Computed values

With rev-vdW-DF2//r2SCAN+rVV10, we obtain for MoCl5 adsorbed on a full inhibitor layer of (dimethylamino)trimethylsilane (bound by SiMe3(NMe2) + H* → SiC3H9* + C2H7N; 3.1 per nm²), less one molecule per cell, on (-111) facet of monoclinic HfO2 bearing 2.3 terminal and 2.3 bridging hydroxyl (OH) groups per square nanometer (1.31 nm² cell) (remark: not checked against measurements; the reference layer relaxed to a lower form) a molecular E_ads, negative for exothermic adsorption of -0.96 eV. With rev-vdW-DF2//r2SCAN+rVV10, we obtain for Mo(CO)6 adsorbed on a full inhibitor layer of CF3COOH (bound by CF3COOH → C2O2F3* + ½ H2; 5.6 per nm²) on clean TiN(100) (1.78 nm² cell) (remark: not checked against measurements) a molecular E_ads, negative for exothermic adsorption of -0.25 eV. Calculations on MoO2Cl2 adsorbed on a full inhibitor layer of aniline (bound by aniline → C6H6N* + ½ H2; 2.7 per nm²), less one molecule per cell, on clean (110) surface of tungsten (1.48 nm² cell) with r2SCAN+rVV10 (remark: not checked against measurements) yield a molecular E_ads, negative for exothermic adsorption of -5.73 eV. Calculations on tricarbonyl(trimethylenemethane)ruthenium adsorbed on a full inhibitor layer of 1,3-diisopropylimidazol-2-ylidene (bound by IiPr + H* → C9H17N2*; 0.7 per nm²) on amorphous SiO2 with 4.1 OH per nm² (1.45 nm² cell) with optB88-vdW//r2SCAN+rVV10 (remark: not checked against measurements; one patch of a glass that a learned potential made; the slab has a lower form) yield a molecular E_ads, negative for exothermic adsorption of -0.88 eV.